Simulation summary

Within DFT-r2SCAN, Bi interstitial in a-Ni60Nb40 (atom relaxed after insertion at the largest voids, unweighted mean over sites) (remark: a learned potential made the glass) is found to have a QTAIM charge of Bi at the saddle point of the hop with the smallest migration barrier of -0.24 e, a volume enclosed by the zero-flux surfaces around Bi at the lowest-barrier hop's saddle point of 21.0 Å3, a magnetic moment of Bi at the saddle point of the lowest-barrier hop of 0 μB and a distance from Bi to its nearest atom at the easiest hop's saddle of 2.45 Å.
Within DFT-r2SCAN, Bi-for-Ti substitution in amorphous Ti47N33O20 (sample mean, one value per site) (remark: a learned potential made the glass) is found to have a Bader charge on the Bi atom of 0.40 e, a QTAIM atomic volume of Bi of 20.6 Å3, a m_Bi of 0 μB and a NN distance around Bi of 2.31 Å.